DFT results

With r2SCAN+rVV10, we obtain for Na2SrCeBr8 in P2/m a per-atom electron population of the occupied Ce(5d) states of 2.0, a per-atom electron population of the occupied Ce(4f) states of 1.0, an occupied Ce 4f band center relative to the valence band maximum of -1.44 eV, a per-atom electron population of the occupied Br(4p) states of 5.5 and an occupied Br 4p band center relative to the valence band maximum of -1.56 eV.
Calculations on Ba8Mn8O23 in Amm2 with r2SCAN+U yield a per-atom electron population of the occupied Ba(5p) states of 5.9, an occupied Ba 5p band center relative to the valence band maximum of -10.95 eV, a per-atom electron population of the occupied Mn(3d) states of 4.9, an occupied Mn 3d band center relative to the valence band maximum of -3.75 eV, a per-atom electron population of the occupied O(2p) states of 5.1 and an occupied O 2p band center relative to the valence band maximum of -2.51 eV.
With r2SCAN, we obtain for Ba2Pt4AgZn3 in P-4m2 a per-atom electron population of the occupied Ba(5p) states of 6.0, an occupied Ba 5p band center relative to the Fermi level of -13.08 eV, a per-atom electron population of the occupied Pt(5d) states of 9.4, an occupied Pt 5d band center relative to the Fermi level of -2.66 eV, a per-atom electron population of the occupied Ag(4d) states of 9.9 and an occupied Ag 4d band center relative to the Fermi level of -4.54 eV.
With r2SCAN, we obtain for CaBi2GaO6 in R3 a per-atom electron population of the occupied Bi(6s) states of 1.6, an occupied Bi 6s band center relative to the valence band maximum of -8.80 eV, a per-atom electron population of the occupied Bi(6p) states of 1.3, an occupied Bi 6p band center relative to the valence band maximum of -4.08 eV, a per-atom electron population of the occupied Ga(4s) states of 0.5 and an occupied Ga 4s band center relative to the valence band maximum of -6.00 eV.
With r2SCAN+U, we obtain for LaCeO2Cl2 in P4mm a per-atom electron population of the occupied Ce(4f) states of 1.2, an occupied Ce 4f band center relative to the valence band maximum of -0.40 eV, a per-atom electron population of the occupied O(2p) states of 4.7, an occupied O 2p band center relative to the valence band maximum of -3.79 eV, a per-atom electron population of the occupied Cl(3p) states of 5.4 and an occupied Cl 3p band center relative to the valence band maximum of -4.49 eV.
Calculations on ScHfPdCu in F-43m with r2SCAN yield a per-atom electron population of the occupied Cu(3d) states of 9.7 and an occupied Cu 3d band center relative to the Fermi level of -3.43 eV.
With r2SCAN, we obtain for Y4Fe7Ge6 in Im-3m a per-atom electron population of the occupied Ge(4p) states of 3.2 and an occupied Ge 4p band center relative to the Fermi level of -2.97 eV.
With r2SCAN+U, we obtain for Ba2MoF8 in C2/m a per-atom electron population of the occupied Ba(5p) states of 5.9, an occupied Ba 5p band center relative to the valence band maximum of -10.47 eV, a per-atom electron population of the occupied Mo(4d) states of 3.4, an occupied Mo 4d band center relative to the valence band maximum of -3.92 eV, a per-atom electron population of the occupied F(2p) states of 5.7 and an occupied F 2p band center relative to the valence band maximum of -3.77 eV.
Calculations on MgNiO2 in P4/mmm with r2SCAN+U yield a per-atom electron population of the occupied Ni(3d) states of 8.2, an occupied Ni 3d band center relative to the valence band maximum of -2.50 eV, a per-atom electron population of the occupied O(2p) states of 5.4 and an occupied O 2p band center relative to the valence band maximum of -2.73 eV.
Calculations on Pt3In2Ge in Cmcm with r2SCAN yield a per-atom electron population of the occupied Ge(4s) states of 1.5, an occupied Ge 4s band center relative to the Fermi level of -9.30 eV, a per-atom electron population of the occupied Ge(4p) states of 2.7 and an occupied Ge 4p band center relative to the Fermi level of -4.37 eV.
With r2SCAN+U, we obtain for Na2Ni(CO3)(PO4) in P1 a per-atom electron population of the occupied Ni(3d) states of 8.1, an occupied Ni 3d band center relative to the Fermi level of -3.30 eV, a per-atom electron population of the occupied C(2p) states of 1.4, an occupied C 2p band center relative to the Fermi level of -6.51 eV, a per-atom electron population of the occupied P(3p) states of 1.0 and an occupied P 3p band center relative to the Fermi level of -5.34 eV.
Calculations on Zn3AsICl2 in Pm with r2SCAN+rVV10 yield a per-atom electron population of the occupied Zn(3d) states of 10, an occupied Zn 3d band center relative to the valence band maximum of -6.92 eV, a per-atom electron population of the occupied As(4s) states of 1.8, an occupied As 4s band center relative to the valence band maximum of -10.56 eV, a per-atom electron population of the occupied As(4p) states of 4.6 and an occupied As 4p band center relative to the valence band maximum of -2.05 eV.